With DFT-LDA, we obtain for a silicon substitutional on antimony (next to 4 Sb and 6 Zr) in Zr3Sb4 (I4/mmm, #139) (x_Si = 12.5%) a DOS within ~0.4 eV of EF of 0.560 states/eV per atom.
With rSCAN, we obtain for a neutral Cl interstitial in CsMnBiCl6 (P312) (27-atom cell) a computed largest spacing between adjacent energy levels near the Fermi level of 1.564 eV and a computed highest occupied to lowest unoccupied eigenvalue gap of 0.441 eV.
Calculations on the (110) HfRhCuZn surface (F-43m, #216) (8.7 Å thin film) with SOGGA yield a DOS within ~0.2 eV of EF of 0.520 states/eV per atom.
Calculations on the (100) surface of CrB-type ScSi (Cmcm) (9.9 Å film) with DFT-LDA yield a DOS within ~0.2 eV of EF of 0.849 states/eV per atom.
With r²SCAN, we obtain for the (001) LiPoO2Br surface (P2_1/m, #11) (14.4 Å thin film) an E_vac − E_CBM of 3.91 eV.
With GGA-PBEsol, we obtain for the (110) surface of Pt4AuCu (P4/mmm) (7.8 Å film) a DOS within ~0.2 eV of EF of 1.219 states/eV per atom.
With GGA-PBEsol, we obtain for Fe2Al (I4/mmm, #139) (remark: doubtful: it relaxed to a cell whose proportions differ from the given one's by over 8%) an atomic volume of 11.6 Å³ per atom.
With WC, we obtain for Fe3Pd5 (Cmmm, #65) a total magnetic moment per atom of 1.36 Bohr magnetons per atom.
Calculations on AgCuAl6 (Fm-3m, #225) with LDA+U (remark: doubtful) yield a DOS within ~0.4 eV of EF of 0.394 states/eV per atom.
With HSE, we obtain for V4C3 (Cmmm, #65) a DOS within ~0.4 eV of EF of 0.427 states/eV per atom.
Calculations on a neutral B vacancy in HgB2SnO6 (R-3) (40-atom cell, from the pure elements) with MACE-MPA-0 (machine-learned potential) yield a defect formation enthalpy ΔHf of 9.52 eV.
Calculations on MgZnFe2Pd12 (I4/mmm) with GGA-PBEsol yield a total magnetic moment per atom of 0.51 Bohr magnetons per atom.
With PBEsol+D3(BJ), we obtain for the (001) LiO2 surface (Pbca, #61) (7.4 Å thin film) an E_vac − E_CBM of 4.33 eV.
Calculations on Sc4Co2Cu (R-3m) with r²SCAN yield an a of 4.433 angstrom, a c-axis lattice parameter of 21.28 angstrom, a mass density of 4.969 g/cm^3, an average nearest-neighbor distance of 2.665 angstrom and a separation of the closest pair of atoms of 2.649 angstrom.
With r²SCAN, we obtain for neutral antisite rhodium on the tantalum sublattice (next to 2 Rh and 12 Ta) in Ta5Rh (Cmmm, #65) (periodic cell with 36 atoms) an average displacement of first-nearest-neighbor atoms away from the defect site of -0.007 angstrom and a maximum atomic displacement in the host lattice of 0.123 angstrom.
With r²SCAN, we obtain for the (11-20) Hf2GaC surface (P6_3/mmc, #194) (4.9 Å thin film) an electron work function of 3.55 eV.
With r²SCAN, we obtain for a bromine substitutional on selenium (next to 4 Zn) in Cd2Zn2SSe3 (R3m, #160) (substituted fraction x = 1/12) an a of 4.133 angstrom, a c-axis lattice parameter of 41.09 angstrom, an avg. dopant–NN distance (4 neighbors) of 2.728 angstrom and a volume change per atom of 1.981 %.
Calculations on the (010) RbAg2Cl3 surface (Immm, #71) (8.2 Å thin film) with r2SCAN+D3(BJ) yield an E_vac − E_CBM of 3.14 eV.
Calculations on Th2CuAgAs2O2 (P-4m2, #115) with GGA-PBEsol yield an atomic volume of 16.9 Å³ per atom.
With r²SCAN, we obtain for a tantalum substitutional on yttrium (14-fold site) in Y6PtIn2 (P-62m, #189) (substituted fraction x = 1/18) an a of 8.594 angstrom, a c-axis lattice parameter of 3.914 angstrom, an avg. dopant–NN distance (2 neighbors) of 2.554 angstrom and a volume change per atom of -1.748 %.
With WC, we obtain for the (100) surface of SrPt2GaAl (I-4m2) (8.4 Å film) a DOS within ~0.2 eV of EF of 0.453 states/eV per atom.
Calculations on Zr3S2Te4 (P3m1, #156) with HSE06+D3(BJ) yield a bulk modulus K of 39 GPa.
Calculations on a sheet of Li2SeI6 (R-3) (3 layers) with r2SCAN+D3(BJ) yield a cleavage energy of 0.23 J m-2.
Calculations on a (110)-oriented slab of NbRhAl2 (about 8 Å thick, orientation given in the ordered crystal's axes, with copper in place of the outermost aluminum) with r²SCAN yield a computed band-gap energy of 0.00 eV.
Calculations on a palladium substitutional on copper in BaNiCu2 (R-3m, #166) (substituted fraction x = 1/16) with PET-OMat-S (machine-learned potential) yield a substitutional energy of -0.67 eV.
With DFT-LDA, we obtain for the neutral tin vacancy in Y4CSn2 (I4/mmm, #139) (periodic cell with 35 atoms) a computed highest occupied to lowest unoccupied eigenvalue gap of 0.000 eV.
With r²SCAN, we obtain for the neutral rhodium vacancy (site 3 of 3) in La2MnRh4Ge3 (P-4m2, #115) (periodic cell with 30 atoms) (remark: not the ground state) a DOS within ~0.4 eV of EF of 0.545 states/eV per atom, a spin polarization around the Fermi energy of -6.45 %, a total spin moment per cell of 11.99 μB and a largest local magnetic moment (spin contribution) of 4.093 μB.
Calculations on KLiSeO4 (Imm2, #44) with SevenNet-0 (machine-learned potential) yield an atomic volume of 19.6 Å³ per atom.
Calculations on a niobium substitutional on zirconium (next to 2 C and 4 N) in HfZrCN (P4mm, #99) (substituted fraction x = 1/12) with r²SCAN yield a DOS within ~0.4 eV of EF of 0.227 states/eV per atom.
Calculations on an arsenic substitutional on sulfur in CsCeS2 (R-3m, #166) (substituted fraction x = 1/14) with GGA-PBEsol yield an a of 4.195 angstrom, a c-axis lattice parameter of 23.87 angstrom, an avg. dopant–NN distance (3 neighbors) of 2.863 angstrom and a volume change per atom of 0.986 %.
With optB86b-vdW, we obtain for an antimony substitutional on scandium in ScZrS (P4/nmm, #129) (substituted fraction x = 1/8) a DOS within ~0.4 eV of EF of 0.726 states/eV per atom.
With DFT-LDA, we obtain for a neutral C vacancy (site 6 of 7) in Sn2Si6C7Ge (R3m) (48-atom cell, from the pure elements) a defect formation enthalpy ΔHf of 3.55 eV.